Task: estimate the r2SCAN+rVV10 result for LaSnSe₃ (space group P2₁/c, monoclinic).
Answer: net spin moment 0.00 Bohr magnetons per atom

Task: estimate the r2SCAN result for Zr₃Al (space group P6₃/mmc, hexagonal).
Answer: net spin moment 0.00 Bohr magnetons per atom

Task: estimate the r2SCAN+rVV10 result for YMg₂Pt (space group Cmcm, orthorhombic).
Answer: net spin moment 0.00 Bohr magnetons per atom

Q: What does r2SCAN give for Hf₂ON₂ (space group P1, triclinic)?
A: The net spin moment is 0.00 Bohr magnetons per atom.